With ωB97M-V//PBE0-D3(BJ) in PySCF, we obtain for the gas-phase reaction ZrCl2(OiPr)2 → ZrCl(OiPr)2 + Cl (remark: not checked against measurements) a bond dissociation enthalpy, ΔH_298 of 498.6 kJ/mol.